Simulation summary

Ba₆MgIn₂ (C2/m, No. 12) by r2SCAN => net magnetization 0.050 T, spin polarisation P(E_F) 51 %
Cu2Au3Zn2 (C2/m) by r2SCAN => elastic tensor component C44 21.2 GPa, elastic tensor component C55 43.8 GPa, elastic tensor component C66 48.8 GPa, elastic tensor component C15 8.4 GPa, elastic tensor component C25 -7.6 GPa, elastic tensor component C35 1.8 GPa
PdCrTiO₆ (P4₂nm, No. 102) by r2SCAN => electron density-of-states effective mass 2.6 mₑ, effective density of states in the conduction band at room temperature 1e+20 per cm³, ΔE to next CB (same spin) 0.08 eV, valence-band hole effective mass 2.3 mₑ, m*_DOS,h 3.3 mₑ, effective density of states for holes at room temperature 1.5e+20 per cm³
Mn₃O₄ (I4₁/a, No. 88) by r2SCAN+U => Weiss temperature θ_W -79 K [experiment: Mn3O4 (hausmannite, I41/amd): Curie-Weiss temperature = -564 K (approximate Curie-Weiss fit at high temperature)]
BiAlSe₂ (R3̄m, No. 166) by HSE06 => theoretical bandgap energy 0.00 eV
Zr₃Cu₄Al₂ (C2/m, No. 12) by r2SCAN => cell volume per atom 16.4 Å³/atom
AgZr₆N₄ (Cmcm, No. 63) by r2SCAN => mean atoms-in-molecules (AIM) basin volume for Ag 26.2 Å^3, mean atoms-in-molecules (AIM) basin volume for Zr 13.7 Å^3, mean atoms-in-molecules (AIM) basin volume for N 13.0 Å^3
BaCaZr₂O₆ (P4/mmm, No. 123) by r2SCAN => m_e* (∥ ab) 0.57 mₑ, electron effective mass along the c axis 0.58 mₑ
Ni₃Sb(PO₄)₄ (Pm, No. 6) by r2SCAN+U => enthalpy of formation -1.94 eV per atom
NiRu2Ir9 (P4/mmm) by r2SCAN => mean atoms-in-molecules (AIM) basin volume for Ni 9.7 Å^3, mean atoms-in-molecules (AIM) basin volume for Ru 12.3 Å^3, mean atoms-in-molecules (AIM) basin volume for Ir 14.6 Å^3
Ce₂RhN₃ (Immm, No. 71) by r2SCAN => theoretical bandgap energy 0.00 eV
Ba2SrIrO6 (Fm-3m) by r2SCAN => largest sphere-integrated spin magnetisation 1.17 μ_B
Mn₂Al₄Si₅O₁₈ (Cccm, No. 66) by r2SCAN+U => mean atoms-in-molecules (AIM) basin volume for Mn 10.8 Å^3, mean atoms-in-molecules (AIM) basin volume for Al 3.5 Å^3, mean atoms-in-molecules (AIM) basin volume for Si 2.8 Å^3, mean atoms-in-molecules (AIM) basin volume for O 17.5 Å^3
Sr2Ag4Zn5 (Fmmm) by r2SCAN => elastic tensor component C11 84.4 GPa, elastic tensor component C12 41.2 GPa, elastic tensor component C13 61.3 GPa, elastic tensor component C22 75.4 GPa, elastic tensor component C23 46.9 GPa, elastic tensor component C33 97.0 GPa
Li₄FeTaO₆ (C2, No. 5) by r2SCAN+U => mean atoms-in-molecules (AIM) basin volume for Li 3.0 Å^3, mean atoms-in-molecules (AIM) basin volume for Fe 7.4 Å^3, mean atoms-in-molecules (AIM) basin volume for Ta 8.8 Å^3, mean atoms-in-molecules (AIM) basin volume for O 13.8 Å^3
PtIn₂I₈ (C2/m, No. 12) by r2SCAN+rVV10 => EFG tensor eigenvalue V_zz for In 13.1 ×10²¹ V/m², In quadrupolar asymmetry parameter η_Q 0.54, magnitude of C_Q(In) 244 MHz, highest ν_NQR(In) 39.7 MHz